DFT results

HSE06+D3 gives C15 Fe<sub>2</sub>Y (Fd-3m, #227) a volume of 16.9 Å³ per atom.
rev-vdW-DF2 gives Bi<sub>2</sub>MnTe<sub>4</sub> (manganese bismuth telluride) (R-3m, #166) (remark: in its own antiferromagnetic order) a net magnetization of 0.00 μ_B/atom.